Simulation summary

When the gas-phase reaction Ru(cod)(CO)3 → Ru(CO)3 + cod (cod: 1,5-cyclooctadiene) is calculated with r²SCAN-D4//PBE0-D3(BJ) (remark: not checked against measurements), the bond dissociation enthalpy at 298 K is 243.9 kJ/mol. We ran r²SCAN+rVV10 on the (110) surface of tetragonal (P42/nmc) HfO2 (indexed on the primitive cell, with water at a chemical potential of -1.5 eV from a free molecule's energy at 0 K, lowest termination found) (remark: not checked against measurements) and found that its water coverage is 7.7 H2O per nm². We ran PBEsol ΔSCF on r²SCAN+rVV10 geometries on a surface Rh atom (bonded to H and 9 Rh, and to Si of the adsorbate; 0.1 Å above the adsorbate-free surface's top heavy atom; one of 4 alike) beside reacted Si2H6 (split into H2Si2 (on Rh) and 4 × H (on Rh)) on adsorbate-free Rh (111) facet (at a coverage of 1.01/nm²) (remark: its lab check passed, but had no case like this; other products may be lower) and found that its core-level Rh 3d5/2 binding energy (from the Fermi level, calibrated to one measured line) is 306.96 eV and its core-level Rh 3d5/2 binding-energy shift (relative to the substrate's own line) is -0.26 eV. We ran ωB97M-V//ωB97X-D3(BJ) on the reactant complex of the gas-phase oxidative addition Ir(C2H4)Cp + CH3OH → IrH(C2H4)(CH3O)Cp (calculated as a singlet) (remark: not checked against measurements) and found that its enthalpy at 298 K relative to the separated reactants is -76.2 kJ/mol. We ran r²SCAN+rVV10 on the reaction C6H13S* → C6H12 + SH* at a full inhibitor layer of hexanethiol (bound by HexSH → C6H13S* + ½ H2; 6.1 per nm²) on bare W(110) (1.48 nm² cell) (remark: the reference surface relaxed to a lower form; the saddle may be that of another motion) and found that its H-S distance at the transition state (a bond that the reaction forms) is 1.53 Å, its S-C distance at the transition state (a bond that the reaction breaks) is 3.27 Å, its C-H distance at the transition state (a bond that the reaction breaks) is 1.57 Å and its lower bound on the transition state's imaginary frequency is 795 cm-1. When vacancy-compensated Y-doped Pca2₁ HfO2 (Y on 6.25% of cation sites, vacancies on 1.56% of O sites) with the dopants filling adjacent cation planes normal to b in turn (zero stress, Hf30Y2O63 supercell, lowest-energy unconstrained polarization switching path found for 32 formula units) is calculated with HSE06 on r²SCAN+rVV10 geometries (remark: not checked against measurements), the switching barrier is 48.1 meV per formula unit. When an O atom (bonded to 2 In, 1 Ga and 1 Zn; 3.24 Å from the defect) at an O vacancy holding one H (charge +1; as H on metal; the missing O was bonded to 2 Ga and 1 Zn; nearest metals Zn at 2.2 Å, Ga at 2.2 Å, Ga at 2.4 Å, Zn at 2.8 Å and Ga at 3.2 Å) in InGaZnO4 (amorphous) is calculated with r2SCAN meta-GGA (remark: such values missed their lab check; a learned potential made the glass), the quadrupole coupling C_Q of ¹⁷O is -3.17 MHz and the field-gradient asymmetry η is 0.49. When Al-site Gd in B3 AlAs is calculated with DD-RSH-CAM (remark: a charge may not be stable), the highest stable charge is 2 e and the lowest stable charge is 0.00 e. When the SnH2 + Cl⁻ channel of DEA to gaseous SnH2Cl is calculated with PBE0-D3(BJ)//ωB97X-D3(BJ) (remark: not checked against measurements), the thermochemical threshold energy at 0 K is -0.59 eV. We ran rev-vdW-DF2 on CH2CHCHC* dissociation to CHCHCHC* + H* at the (10-11) surface of ruthenium (remark: this method missed its lab check) and found that its activation barrier from the adsorbed reactant is 0.37 eV. We ran DFT (PBEsol) on Si-site Al in CaF2-type NiSi2 (remark: not checked against measurements) and found that its relaxation volume is 0.4 Å³, its slope of the formation energy with tensile biaxial strain in the (001) plane is -2 meV/% and its slope of the formation energy with tensile strain under uniaxial stress along [100] is -1 meV/%. We ran DFT (PBEsol) on lanthanum-doped tetragonal Hf0.5Zr0.5O2 (space group P42/nmc) with La on 6.25% of its cation sites and compensating vacancies on 1.56% of its O sites (coherent with the (111) plane of the polar phase at 0% biaxial strain, in its own most stable orientation, one SQS supercell (Hf15Zr15La2O63)) (remark: not checked against measurements; the tetragonal cell is distorted, and is tetragonal only on average) and found that its mean optical permittivity is 5.31. When S interstitial at the asymmetric Σ75 (3 -4 0)/(2 -11 10) grain boundary in fcc Cu (misorientation 52.2°) (site no. 57 of 62 in order of increasing energy from a machine-learning potential, 1.04 solutes per nm²) is calculated with PBEsol + Landauer transport (remark: the same calculation in r2SCAN missed its lab check on pure metals' clean boundaries; it moved off that site as it relaxed; may depend on the cell's size; may not be converged), the specific resistance added to the clean boundary's is 0.096 fΩ m², the specific resistance is 0.291 fΩ m², the mean electron reflection probability is 25.4 % and the Landauer conductance per area is 0.8720 ×10¹⁵ S/m². We ran B3LYP-D4/C-PCM on TS3 for Si–N cleavage in SiH(OH)2-NHSiH3 (Si3N4 cluster model) by OH⁻ in water (3 further explicit waters, etchant at 1 mol/L, associative path; at this point: Si-N breaks) and found that its Si-N distance (bond to the leaving group) is 2.389 Å and its magnitude of the imaginary frequency is 112 cm-1. We ran r²SCAN-D4//ωB97X-D3(BJ) on gaseous ZnMe(nBu) (name: butyl(methyl)zinc) (remark: not checked against measurements) and found that its adiabatic ionization energy is 8.02 eV. We ran rev-vdW-DF2 on an ordered monolayer of the silanetriol C6H8O3Si (O-H* + R-Si(OH)3 → O-Si(OH)2R* + H2O, R = phenyl) on SiO2(101) (α-cristobalite, 4.9 single Si-OH/nm²) (molecules packed at 2.45 per nm², 1 to a cell) (remark: not checked against measurements; the silanes aren't cross-linked) and found that its reaction energy per molecule (from the uncoated surface and the gas, negative if favourable) is -1.09 eV and its reaction energy per area (from the uncoated surface and the gas, negative if favourable) is -2.7 eV/nm². We ran r²SCAN+rVV10 on a free-standing (01-11) film of 6 cation layers cut from hexagonal (P-3m1) La2O3 (indexed on a 3.9 × 3.9 × 6.1 Å cell, 2×1 cell, with 3 × (O replaced by NH) on each face per 55 Å² cell) (remark: not checked against measurements; sensitive to the arrangement of H) and found that its magnitude of the difference between its faces' vacuum levels is 0.00 eV and its change in ionisation energy from the bare film (from the bulk band edge, mean of both faces) is -0.07 eV. We ran r²SCAN+rVV10 on a free-standing (01-12) film of 8 cation layers cut from α (corundum, R-3c) Al2O3 (indexed on a 4.8 × 4.8 × 13.0 Å cell, with 3 H2O taken up on each face per 24 Å² cell) (remark: this method missed its lab check) and found that its surface energy (mean of both faces, relative to the crystal and free H2O at 0 K) is -0.68 J/m2 and its energy change from the bare film (per H2O taken up, negative if favorable) is -1.449 eV. We ran PBEsol on HSE06 geometries on the complex formed by Si-site P and N in an interstitial position in 4H-SiC (4H polytype, charge +1, spin 1/2, on the quasi-cubic site of Si, about C1 symmetry, nucleus: C with 4 Si at 1.86 to 1.88 Å, 2.83 Å from the atom with the most spin, mean of 2 alike) and found that its isotropic ¹³C hyperfine coupling a is 12.1 MHz, its axial ¹³C hyperfine coupling b (A∥ = a + 2b) is 2.76 MHz and its net spin on the atom (in its Voronoi cell) is 0.026 electrons. We ran transition-state theory on RPBE//r²SCAN+rVV10 on the reaction SiH4(g) → SiH3* + H* (dissociative adsorption; SiH3 goes to the P atom and H to the Ga atom) at the two atoms of one dimer (bare Ga and bare P) on bare GaP(001)(2×4) mixed-dimer surface (lateral cell area of 2.36 nm²) (remark: r2SCAN+rVV10 missed its lab check on barriers) and found that its log10 of the rate of crossing the barrier in s⁻¹ (from the gas at 1 Torr, per free site, 400 °C) is -3.2, its log10 of the rate of crossing the barrier in s⁻¹ (from the gas at 1 Torr, per free site, 550 °C) is -2.0 and its log10 of the rate of crossing the barrier in s⁻¹ (from the gas at 1 Torr, per free site, 700 °C) is -1.2. We ran RPBE//rev-vdW-DF2 on CH3CHCHC(CH3)O* → CH3CCHC(CH3)O* + H* on the Al-terminated θ-CuAl2(001) surface (remark: not checked against measurements) and found that its reaction energy (each species adsorbed separately) is 0.28 eV. We ran LAK ΔSCF on r²SCAN geometries on an O atom (of a hydroxyl; neighbours Zn at 1.97 Å (which has 5 O), In at 2.25 Å (6 O); H at 0.983 Å; 0.98 Å from the defect) at interstitial H (charge +1; as a hydroxyl; nearest metals Ga at 2.3 Å, Zn at 2.5 Å, In at 2.5 Å, Ga at 2.6 Å and Zn at 2.9 Å) in amorphous indium gallium zinc oxide with an atomic ratio of In:Ga:Zn = 2:1:2 (remark: a learned potential made the glass; without the cell's charged background, about 0.2 eV higher per unit of positive charge) and found that its core-level O 1s binding-energy shift (relative to its element's mean in the defect-free film) is 1.35 eV. When Y-doped rutile TiO2 with 2 Y replacing Ti and 1 O vacancy per 8 formula units (lowest-energy configuration found, (101) film epitaxially strained to IrO2, space group P1, ideal rutile axes, single domain at 0 K and constant strain) is calculated with DFT-LDA (remark: the same calculation in r2SCAN+rVV10 missed its lab check; the rutile cell is partly reconstructed; the cell is polar, so this may be a frozen ferroelectric's response; undoped rutile TiO2 comes out much too soft), the permittivity between fields of ±1 MV/cm (normal to the film) is 44.2, the polarization induced by 1 MV/cm (normal to the film, in the stiffer sense) is 3.81 μC/cm² and the energy density stored at 1 MV/cm (normal to the film, in the stiffer sense) is 1.91 J/cm³. We ran r²SCAN+rVV10//rev-vdW-DF2 on the NH2 + O → NH + OH reaction with all species adsorbed on Pt(111) (remark: not checked against measurements) and found that its reaction energy (each species adsorbed separately) is -0.08 eV.